At the PBEsol on HSE06 geometries level, the V_Ga-F_i complex in GaN (charge +1, spin 3/2, about C3v symmetry, nucleus: Ga with 4 N at 1.94 to 1.96 Å, 4.71 Å from the atom with the most spin, mean of 6 alike) (remark: a state with opposed spins is lower; the ground state is unsure) shows a ⁶⁹Ga quadrupole coupling constant of 1.98 MHz and a Voronoi atomic spin population ρ of 0.004 electrons.